DFT results

With GGA-PBEsol, we obtain for monoclinic HgAgAsS₃ in Cc, No. 9 (-1.5% biaxial strain in the (001) plane) (remark: doubtful) a hole mass (harmonic mean over directions) of 0.769 m_e. With GGA-PBEsol, we obtain for an isolated sheet of TiZrPt₂S₈ (on the lattice of Hf2ZrTiS8) a hole mass (harmonic mean over directions) of 0.316 m_e. With GGA-PBE, we obtain for rhombohedral BiFeO3 in R3c (-2.25% biaxial strain in the (0001) plane) (remark: doubtful) a hole mass (harmonic mean over directions) of 2.393 m_e. With GGA-PBEsol, we obtain for tetragonal Sn₂LaKO₆ in P4/mmm, No. 123 (remark: doubtful) a hole mass (harmonic mean over directions) of 1.998 m_e. With rVV10, we obtain for monoclinic molybdenum sulfide selenide in C2/m, No. 12 a hole mass (harmonic mean over directions) of 0.876 m_e. Calculations on K2NiF4-type ZrSr₂O₄ with revTPSS yield a hole mass (harmonic mean over directions) of 1.469 m_e. With LDA (VWN), we obtain for SrZrO2Te in P4/mmm (remark: doubtful) a hole mass (harmonic mean over directions) of 1.757 m_e. With rev-vdW-DF2, we obtain for hexagonal MoWTe₄ in P6̄m2, No. 187 (at 4.5 GPa) (remark: doubtful) a hole mass (harmonic mean over directions) of 4.015 m_e. With optB88-vdW, we obtain for rhombohedral SnZn₂SiO₆ in R3, No. 146 (+3% biaxial strain in the (0001) plane) a hole mass (harmonic mean over directions) of 3.396 m_e. Calculations on tetragonal GaYSrO₄ in I4mm, No. 107 (at 4 GPa) with GGA-PBE yield a hole mass (harmonic mean over directions) of 1.691 m_e. Calculations on Sc2TaNbO8 in P2 (-1.2% uniaxial strain along [100]) with GGA-PBEsol (remark: doubtful) yield a hole mass (harmonic mean over directions) of 1.984 m_e. Calculations on monoclinic VTaO₅ in Cm, No. 8 (+4.5% uniaxial strain along [100]) with GGA-PBE yield a hole mass (harmonic mean over directions) of 2.378 m_e. With GGA-PBEsol, we obtain for beta-Cu2HgI4 in I-42m (-1.2% biaxial strain in the (100) plane) a hole mass (harmonic mean over directions) of 0.363 m_e, an energy relative to the unstrained cell of 0.742 meV/atom and a mean in-plane stress, positive in tension of -0.280 GPa. With MS2, we obtain for tetragonal Sn₂PbCaO₆ in P4/mmm, No. 123 (remark: doubtful) a hole mass (harmonic mean over directions) of 1.666 m_e. With GGA-PBE, we obtain for β-lithium gallium oxide (+1% biaxial strain in the (010) plane) a hole mass (harmonic mean over directions) of 1.207 m_e, an energy relative to the unstrained cell of 0.990 meV/atom and a mean in-plane stress, positive in tension of 1.615 GPa. Calculations on cubic HfAlPbLaO₆ in F4̄3m, No. 216 with GGA-PBE yield a hole mass (harmonic mean over directions) of 0.911 m_e. Calculations on tetragonal SnTi₂PbO₆ in P4mm, No. 99 with WC yield a hole mass (harmonic mean over directions) of 0.455 m_e. With r²SCAN, we obtain for SrO in P4/nmm a hole mass (harmonic mean over directions) of 1.492 m_e. With r²SCAN, we obtain for tetragonal GaInHgTe₄ in I4̄, No. 82 a hole mass (harmonic mean over directions) of 0.215 m_e, a shear modulus (Hill average) of 14.76 GPa, a Young's modulus (Hill average) of 37.54 GPa, an elastic constant C11 of 39.83 GPa and an elastic constant C12 of 16.57 GPa. Calculations on tetragonal ZnMgO₂ in P4̄m2, No. 115 (+1.2% biaxial strain in the (001) plane) with GGA-PBEsol yield a hole mass (harmonic mean over directions) of 0.824 m_e, an energy relative to the unstrained cell of 0.929 meV/atom and a mean in-plane stress, positive in tension of 1.053 GPa. Calculations on tetragonal hafnium titanate in P4̄m2, No. 115 (at 3 GPa) with TPSS (remark: doubtful) yield a hole mass (harmonic mean over directions) of 1.187 m_e. With r²SCAN, we obtain for InAgRb₂Cl₆ double perovskite (remark: doubtful) a hole mass (harmonic mean over directions) of 0.685 m_e. With SCAN, we obtain for rhombohedral Sn₂AgIrHf₂ in R3m, No. 160 a hole mass (harmonic mean over directions) of 0.460 m_e. With GGA-PBE, we obtain for M'-YTaO4 in P2/c (-1.6% biaxial strain in the (001) plane) a hole mass (harmonic mean over directions) of 1.880 m_e, an energy relative to the unstrained cell of 5.245 meV/atom and a mean in-plane stress, positive in tension of -4.095 GPa. Calculations on β-quartz germania in P6₂22, No. 180 with r²SCAN (remark: doubtful) yield a hole mass (harmonic mean over directions) of 3.517 m_e. Calculations on monoclinic Hf₅S₆Se₄ in Cm, No. 8 with rev-vdW-DF2 yield a hole mass (harmonic mean over directions) of 0.542 m_e. Calculations on monoclinic PbSi₂N₄ in Cc, No. 9 with GFN1-xTB (tight binding) (remark: doubtful) yield a hole mass (harmonic mean over directions) of 3.272 m_e. With LDA, we obtain for tetragonal aluminium phosphate in I4̄, No. 82 (remark: doubtful) a hole mass (harmonic mean over directions) of 7.008 m_e. With LDA, we obtain for trigonal MoW₃Se₇Te in P3m1, No. 156 a hole mass (harmonic mean over directions) of 1.449 m_e. Calculations on orthorhombic SnGeSi₂O₈ in Immm, No. 71 with GGA-PBEsol yield a hole mass (harmonic mean over directions) of 1.300 m_e. Calculations on a sheet of BiSbSeTe2 (-1.5% uniaxial strain along a shortest lattice vector) with GGA-PBEsol (remark: doubtful) yield a hole mass (harmonic mean over directions) of 0.317 m_e. With PBE+D3(BJ), we obtain for orthorhombic Mo₂Se₃Te in Pmm2, No. 25 (-2.25% biaxial strain in the (010) plane, other dimensions held) a hole mass (harmonic mean over directions) of 0.620 m_e, an energy relative to the unstrained cell of 14.75 meV/atom and a mean in-plane stress, positive in tension of -5.112 GPa.